First-principles data

[MACE-MPA-0 (machine-learned potential)] AgCuY2Sr2Se6 (space group Amm2): formation energy = -1.54 eV/atom
[HSE06] Zn2MgSrHF7 (space group Amm2): calculated band gap = 5.38 eV
[HSE06] intermetallic AlPt (space group Pmma): formation energy = -1.10 eV/atom; vs lab value: AlPt (P213): formation enthalpy -47.95 kcal/mol (298 K)
[PBEsol] NaLiBe2Sb2 (sodium lithium beryllium antimonide) (space group P-3m1), +3.6% uniaxial strain along [11-20]: volume = 19.8 Å³/atom